Computed values

[r²SCAN] amorphous InGaZnO4 with a low mass density of 5.53 g cm⁻³, O atom (bonded to 1 In, 1 Ga and 1 Zn; 3.09 Å from the defect) at interstitial H (charge +1; as a hydroxyl; nearest metals Ga at 2.3 Å, Zn at 2.6 Å, Zn at 2.9 Å, Zn at 3.6 Å and Zn at 3.6 Å) (remark: such values missed their lab check; a learned potential made the glass; includes a lasting rearrangement of the glass): C_Q(¹⁷O) = 4.62 MHz, asymmetry parameter of the nuclear quadrupole interaction = 0.82